We ran DFT (LDA) on wurtzite AlN alloyed with La at 16.7% of the cation sites ((0001) film, biaxial strain ε = +1%, one quasi-random cation arrangement in an Al40La8N48 cell) (remark: not checked against measurements) and found that its a is 3.257 angstrom and its cell length c is 5.109 angstrom.

We ran r2SCAN+rVV10 on sphalerite-type GaN with Sb occupying 4.17% of the cation sublattice (fully relaxed, single Ga46Sb2N48 SQS) (remark: not checked against measurements) and found that its a is 4.519 angstrom.

We ran DFT-PBEsol on perovskite BaTiO3:Ca (2 Ca_Ba per 8 f.u.) (single SQS, zero stress, space group P4mm, pseudocubic axes a ≤ b ≤ c) (remark: not checked against measurements) and found that its lattice constant a is 3.920 angstrom, its b-axis length is 3.920 angstrom, its unit-cell dimension c is 4.043 angstrom and its unit-cell volume per formula unit (V/Z) is 62.12 Å^3.

When polar orthorhombic (Pca21) ZrO2 with Gd on 6.25% of the cation sites and compensating vacancies on 1.56% of the O sites ((001) film at 0% biaxial strain, one quasi-random Zr30Gd2O63 cell) is calculated with DFT-r2SCAN (remark: not checked against measurements), the a is 5.292 angstrom, the b-axis lattice constant is 5.099 angstrom and the cell length c is 5.139 angstrom.

When polar orthorhombic (Pca21) ZrO2 with Mg on 6.25% of the cation sites and compensating vacancies on 3.12% of the O sites ((001) film at 0% biaxial strain, one quasi-random Zr30Mg2O62 cell) is calculated with DFT-PBEsol (remark: not checked against measurements), the a is 5.228 angstrom, the b-axis lattice constant is 5.056 angstrom and the cell length c is 5.084 angstrom.

When Hf-substituted Al0.75Sc0.25N in the rocksalt structure (cation-site occupancy: 18.8% Hf, 6.25% compensating vacancies) (fully relaxed, single Al24Sc12Hf9N48 SQS) is calculated with DFT (LDA) (remark: not checked against measurements), the a is 4.253 angstrom.

When the perovskite phase of SrSnO3 ((001)-oriented film under -2% biaxial strain, space group P21/m, pseudocubic setting with a ≤ b) is calculated with DFT-PBEsol (remark: not checked against measurements), the lattice constant a is 3.963 angstrom, the b-axis length is 3.963 angstrom, the unit-cell dimension c is 4.116 angstrom, the unit-cell volume per formula unit (V/Z) is 64.66 Å^3, the avg. ∠M–X–M (X = anion linking MX₆ octahedra) is 155.5 ° and the maximum deviation of the cell angles from 90° is 0.1 °.

We ran r2SCAN+rVV10 on zinc blende AlN with La on 25% of the cation sites (stress-free, one quasi-random Al36La12N48 cell) (remark: not checked against measurements) and found that its a is 4.651 angstrom.

We ran DFT (LDA) on rutile TiO2 with 1 Hf for Ti in 16 formula units (stress-free, space group Fmmm, the ideal rutile cell's axes a ≤ b) (remark: not checked against measurements) and found that its lattice constant a is 4.566 angstrom, its b-axis length is 4.566 angstrom, its unit-cell dimension c is 2.938 angstrom, its unit-cell volume per formula unit (V/Z) is 30.63 Å^3 and its maximum deviation of the cell angles from 90° is 0.1 °.

We ran r2SCAN+rVV10 on the 180° domain wall on (10-10) in wurtzite Al0.796Sc0.204N (the zigzag inversion boundary IDB*, one random arrangement of 216 sites) and found that its monodomain lattice parameter a is 3.198 angstrom and its c_single-domain is 4.999 angstrom.

When polar orthorhombic (Pca21) HfO2 with In on 3.12% of the cation sites and Nb on 3.12% of the cation sites (stress-free, one quasi-random Hf30InNbO64 cell) is calculated with r2SCAN+rVV10 (remark: not checked against measurements), the a is 5.232 angstrom, the b-axis lattice constant is 5.017 angstrom and the cell length c is 5.045 angstrom.

We ran DFT-r2SCAN on polar orthorhombic (Pca21) ZrO2 with Nb on 3.12% of the cation sites and N on 1.56% of the anion sites (stress-free, one quasi-random Zr31NbO63N cell) (remark: not checked against measurements) and found that its a is 5.286 angstrom, its b-axis lattice constant is 5.066 angstrom and its cell length c is 5.096 angstrom.

We ran DFT-HSE06 on La-doped wurtzite AlN (8.33% of cations replaced), dopants in full columns along [0001] (fully relaxed Al44La4N48 supercell) (remark: not checked against measurements) and found that its a is 3.170 angstrom and its cell length c is 5.094 angstrom.

When sphalerite-type AlN with Mg and Ta occupying 8.33% and 4.17% of the cation sublattice, respectively (fully relaxed, single Al42Mg4Ta2N48 SQS) is calculated with DFT-r2SCAN (remark: not checked against measurements), the a is 4.418 angstrom.

We ran DFT-PBEsol on zinc blende AlN with Er on 8.33% of the cation sites (stress-free, one quasi-random Al44Er4N48 cell) (remark: not checked against measurements) and found that its a is 4.443 angstrom.

We ran DFT (LDA) on wurtzite Al0.75Sc0.25N with Lu on 12.5% of the cation sites (stress-free, one quasi-random Al30Sc12Lu6N48 cell) (remark: not checked against measurements) and found that its a is 3.292 angstrom and its cell length c is 4.924 angstrom.